Computed values

LC-ωPBE-D3(BJ)/SMD//B3LYP-D4 with no outer waters predicts that the aqueous conversion of [La(C2H3O2)2(H2O)5]⁺ (distorted capped square antiprismatic, singlet, ligand bound by 4 carboxyl O) to [La(C2H3O2)2(H2O)7]⁺ (capped square antiprismatic, singlet, ligand bound by 2 carboxyl O) (balanced by liquid water; ligand, in any protonation state: acetate) (remark: not checked against measurements) has a ΔG° at 25 °C of 24.8 kJ/mol.
RPBE//r2SCAN+rVV10 predicts that the removal of one surface atom as ZnBr2(g) on initially bare amorphous InGaZnO4, after adsorbing 6.0 HBr per nm² (1.16 nm² cell) (remark: not checked against measurements; a rebuilt layer, which a real surface needn't reach; an upper bound; one patch of a glass that a learned potential made) has an energy of removal at the most favourable site found, using surface ligands where any are needed of 0.23 eV.